Simulation summary

Compound & Symmetry & Case & Theory & Result \\
\hline
tetragonal B$_2$AsSb & P-4m2 & - & GGA-PBE & lowest optical phonon at the zone centre (negative if imaginary) 156.0 cm⁻¹ \\
trigonal Cu$_2$GaAlO$_4$ & P-3m1 & uniaxially strained by +1% along [11-20] & GGA-PBEsol & lowest optical phonon at the zone centre (negative if imaginary) 60.56 cm⁻¹; mean electronic relative permittivity 5.764; long-wavelength refractive index (mean over directions) 2.401 \\
rock-salt ScN & Fm-3m & under +2.25% shear between [001] and [110] & GGA-PBEsol & lowest optical phonon at the zone centre (negative if imaginary) 298.4 cm⁻¹ \\
cubic Ir$_2$P & Fm-3m & - & GGA-PBE & lowest optical phonon at the zone centre (negative if imaginary) 177.3 cm⁻¹ \\
fluorite-type SnO$_2$ & Fm-3m & - & GGA-PBE & lowest optical phonon at the zone centre (negative if imaginary) 295.0 cm⁻¹ \\
omeiite (OsAs2) & Pnnm & +1.5% biaxial strain in the (010) plane & LDA & lowest optical phonon at the zone centre (negative if imaginary) 126.1 cm⁻¹ \\
delta1-MoN & - & (0001)-plane biaxial strain: +1.6% & LDA & lowest optical phonon at the zone centre (negative if imaginary) 503.5 cm⁻¹ \\
alpha-LiAlO$_2$ & - & (0001)-plane biaxial strain: +2% & SevenNet-0 (machine-learned potential) & lowest optical phonon at the zone centre (negative if imaginary) 207.2 cm⁻¹ \\
monoclinic In$_2$GaPAs$_2$ & Cm & - & MACE-MPA-0 (machine-learned potential) & lowest optical phonon at the zone centre (negative if imaginary) 47.65 cm⁻¹ \\
rhombohedral Mg$_2$CdZnSe$_4$ & R-3m & - & MACE-MPA-0 (machine-learned potential) & lowest optical phonon at the zone centre (negative if imaginary) 40.48 cm⁻¹ \\
rhombohedral TiMoCN & R3m & - & SevenNet-0 (machine-learned potential) & lowest optical phonon at the zone centre (negative if imaginary) 44.92 cm⁻¹ \\
CrMoN3F3 & Cm & - & PET-OMat-S (machine-learned potential) & lowest optical phonon at the zone centre (negative if imaginary) -43.55 cm⁻¹ \\
orthorhombic Ga$_5$P$_2$As$_2$Sb & Imm2 & - & GFN1-xTB (tight binding) & lowest optical phonon at the zone centre (negative if imaginary) 31.81 cm⁻¹ \\
monoclinic Pt$_4$Ni$_4$Ge$_3$Si$_5$ & Pm & - & MACE-MPA-0 (machine-learned potential) & lowest optical phonon at the zone centre (negative if imaginary) 53.16 cm⁻¹ \\
trigonal Ga$_2$AlAs$_2$Sb & P3m1 & uniaxially strained by +1.5% along [11-20] & GGA-PBEsol & lowest optical phonon at the zone centre (negative if imaginary) 45.32 cm⁻¹ \\
cubic CsBaI$_3$ & Pm-3m & - & GGA-PBE & lowest optical phonon at the zone centre (negative if imaginary) -25.47 cm⁻¹ \\
Ti2N2ClBr & Pmm2 & - & LDA & lowest optical phonon at the zone centre (negative if imaginary) 81.06 cm⁻¹ \\
trigonal SnSi$_3$C$_2$Ge$_2$ & P3m1 & - & PET-MAD-S 1.6 (machine-learned potential) & lowest optical phonon at the zone centre (negative if imaginary) 61.91 cm⁻¹ \\
t-HfO$_2$ & - & +2% (001) biaxial strain, out-of-plane dimension fixed & CHGNet 0.3.0 (machine-learned potential) & lowest optical phonon at the zone centre (negative if imaginary) -117.5 cm⁻¹ \\
tetragonal InAlO$_3$ & I4/mcm & - & GGA-PBE & lowest optical phonon at the zone centre (negative if imaginary) -262.6 cm⁻¹ \\
alpha-MoB2 & P6/mmm & -3% biaxial strain in the (0001) plane & GGA-PBEsol & lowest optical phonon at the zone centre (negative if imaginary) 323.2 cm⁻¹ \\
tetragonal ordered Sn$_{0.25}$Si$_{0.75}$ & P-4m2 & (110)-plane biaxial strain: +2% & GGA-PBE & lowest optical phonon at the zone centre (negative if imaginary) 102.0 cm⁻¹ \\
rhombohedral AlVO$_3$ & R3c & - & PET-OMat-S (machine-learned potential) & lowest optical phonon at the zone centre (negative if imaginary) 233.9 cm⁻¹ \\
fluorite-type CoSi$_2$ & Fm-3m & uniaxially strained by +1% along [111] & GGA-PBE & lowest optical phonon at the zone centre (negative if imaginary) 317.7 cm⁻¹ \\